| Crystal | System | Theory | Remark | Result |
|---|---|---|---|---|
| H2 adsorbed on amorphous HfO2 with 6.7 OH per nm² | coverage 0.84 per nm², intact | r²SCAN+rVV10 | one small patch, and a learned potential made the glass | minimum nonbonded H(ads)···Hf(surf) distance 2.81 angstrom; largest change in H-H bond length on adsorption 0.007 angstrom |
| cleavage of the VOCl–O bond in gas-phase VO2Cl | - | r²SCAN-D4//ωB97X-D3(BJ) | not checked against measurements | bond dissociation energy (BDE) at 0 K 6.01 eV |
| [NbO(C3H2O4)(OH)(H2O)2] in aqueous solution | distorted octahedral, singlet, ligand bound by 2 carboxyl O; ligand, in any protonation state: malonate | B3LYP-D4/C-PCM with no outer waters | - | highest harmonic vibrational frequency 3836 cm-1 |
| O dangling bond with three Hf back bonds close to the interface of amorphous HfO2 on monolayer WS2 | 1.5 Å deep in a-HfO2, measured from interface 2 | HSE06+D3(BJ) | one site in one model | spin-only total magnetic moment of the supercell, charge state 0 1 Bohr magnetons; shortest bond distance from the O atom, to a neighbouring Hf, charge state 0 2.245 angstrom; IAO charge on the oxygen atom (q = 0) -0.62 e; peak single-atom spin from Hirshfeld population analysis, on O, in the 0 charge state 0.58 Bohr magnetons |
| InGaZnO4 (amorphous, bare surface) | surface In atom (bonded to 4 O, and to N of the adsorbate; 1.1 Å below the adsorbate-free surface's top heavy atom) beside intact adsorbed Hf(NMe2)4, surface coverage 0.86 nm⁻² | HSE06 ΔSCF on r²SCAN+rVV10 geometries | its lab check passed, but had no case like this; one small patch, and a learned potential made the glass; partly dissociated, with a bond stretched by over 18% | binding energy offset of the indium 3d5/2 photoemission peak from the substrate's own peak -0.20 eV |
| TiCl4 on an AlN(0001) slab with OH on three out of four top Al atoms and H2O on the others | molecular adsorption, coverage 1.00 nm⁻² | RPBE-D3//r²SCAN+rVV10 | not checked against measurements; the slab has an unscreened polarization field; the surface is metastable, as it has a lower form; a bond of the surface opens | binding energy to the surface (negative if bound) -0.22 eV |
| GaN in the NaCl (B1) structure containing 12.5% zinc and 12.5% titanium on the metal sites | fully relaxed Ga36Zn6Ti6N48 supercell, one special quasi-random structure | r²SCAN+rVV10 | - | Bader charge of Ga (average) 1.75 e; Bader charge of Ti (average) 2.10 e; Bader charge of Zn (average) 1.21 e; Bader charge of N (average) -1.73 e |
| amorphous In-Ga-Zn-O (In:Ga:Zn = 5:1:6) | O atom (bonded to 2 In and 1 Zn; 2.67 Å from the defect) at interstitial H (charge -1; as H on metal; nearest metals In at 1.8 Å, Zn at 2.2 Å, Zn at 2.5 Å, Zn at 3.2 Å and In at 3.3 Å) | r2SCAN meta-GGA | not checked against measurements; a learned potential made the glass; usually not the lowest form at this charge; without the cell's charged background, about 0.2 eV higher per unit of positive charge; with the core hole its sign may differ | initial-state chemical shift of the O 1s binding energy from its mean in the defect-free film -0.31 eV; defect-induced initial-state shift in the O 1s binding energy of the same atom -0.11 eV |